Computed values

Crystal & System & Functional & Remark & Segregation energy from a substitutional site in bulk Al3Sc (negative if bound) (most stable site) [eV] \\
\hline
S-for-Al substitution at the CSL interface of Al3Sc(111) and WC-type TaN(0001) (Ta-terminated) & one solute atom per 0.87 nm², matched at 1:4 surface cells, rotated by 0°, TaN strained by -1.6% and -1.6% & DFT (PBEsol) & not checked against measurements; an idealized interface, with no sites tried inside the TaN & -0.30 \\